First-principles data

rhombohedral Na2AgTlF6 [R3], ε_biax = -3% in the (11-20) plane
functional: B3LYP
theoretical band gap: 3.07 eV

InAl6P7 [R3m], -2% uniaxial strain along [11-20]
functional: DFT-HSE06
mean transverse strain: 0.499 %

CoPt2Pd5 [I4/mmm], no spin
functional: DFT-PBEsol
volume: 14.1 Å³/atom

orthorhombic zinc metasilicate [Pnma]
functional: r²SCAN+D3(BJ)
onset of strong absorption (10 per μm): 6.280 eV
reflectance at 589 nm: 9.706 %
refractive index at 589 nm: 1.905
extinction coefficient at 589 nm: 0.000
refractive index at 193 nm: 2.224
extinction coefficient at 193 nm: 0.172
observed: ZnSiO3 (amorphous): refractive index 1.65 (at 589 nm)